Computed values

Within PBE (216 sites) and PyCCE, the NV defect (q = −1) in (−1, −1, 0)%-strained diamond with a single Si in a side position (0.56% of C as C-13, 10% of Si as Si-29) is found to have a contact coupling a of ¹³C at C1 of 140 MHz, a nuclear memories per centre of 0.268, a Ramsey time T2* of 3.21 µs and a Hahn-echo time T2 of 1.70 ms.